optB88-vdW run on HfSeTe, two-dimensional crystal, biaxial in-plane strain ε = +3.6% finished: IP = 5.26 eV
HSE06@PBE run on ordered InSe0.5S0.5, two-dimensional crystal, uniaxial strain of +2.4% parallel to the shortest primitive vector (remark: doubtful) finished: IP = 6.58 eV
DFT-LDA run on Sb2Te3, sheet, -0.8% uniaxial strain along a shortest lattice vector finished: IP = 5.08 eV
HSE run on WSeTe, two-dimensional crystal, biaxial in-plane strain ε = +4.5% (remark: doubtful) finished: IP = 4.95 eV